Computed values

ruthenium aluminide (Pm-3m), vacancy-mediated migration of Mn, substituting for Al, as a complex with a vacant Al site by optB86b-vdW on r2SCAN geometries (remark: not checked against measurements; activation energies built on it missed their lab check) => migration barrier in all three dimensions 3.92 eV, highest saddle-point energy for solute jumps, relative to the most stable solute–vacancy pair 3.92 eV